First-principles data

AgAlSbS4 (space group Imma) by DFT-r2SCAN => electrons per atom (filled shells, S 3p) 4.7, band centre from the Fermi level (filled shells, S 3p) -3.50 eV